Computed values

According to HISS, Os on Si's site in β-Si3N4 (P63/m) (net spin 1 μB at charge +1 and 0 μB at charge 0) (remark: this method missed its lab check) has an E(+1/0) - E$_{VBM}$ of 1.84 eV and an E$_{CBM}$ - E(+1/0) of 4.78 eV.
At the DFT (r2SCAN) level, O-deficient, Ga-doped monoclinic ZrO$_{2}$ (P21/c), 12.5% of cation sites holding Ga and 3.12% of O sites empty for charge neutrality (epitaxially strained to the (001) plane of the polar phase at 0% biaxial strain, in its own lowest-energy orientation, single Zr$_{28}$Ga$_{4}$O$_{62}$ SQS) (remark: not checked against measurements) shows a short lattice constant of the pseudocubic cell of 5.054 angstrom, a middle pseudocubic lattice parameter of 5.257 angstrom and a longest pseudocubic lattice parameter of 5.283 angstrom.
At the r²SCAN on r²SCAN+rVV10 geometries level, a Zr atom (bonded to 4 N, and to 3 O of the surface) of intact adsorbed Zr(NMe2)4 on pristine α-Al$_{2}$O$_{3}$(0001) (surface coverage 0.73 nm⁻²) shows a ground-state Bader charge of Zr of 2.49 e, a net Bader charge of the core-ionized zirconium atom, core-hole charge included of 2.38 e and a number of electrons gained by the adsorbate on core-hole formation from Bader analysis, which overestimates the charge transfer of 0.31.
At the hybrid DFT (HSE06) level, the Au$_{Ge}$ defect in diamond-cubic germanium (Fd$\bar{3}$m) (N↑ − N↓ equivalent to 1 μB at q = 0 and 0 μB at q = -1) (remark: the spin is unsure; from an extrapolated curve; such barriers missed their lab check, and real ones can be far lower) shows a classical electron trapping barrier from configuration-coordinate potential energy curves, defect charge 0 before capture of 0.38 eV.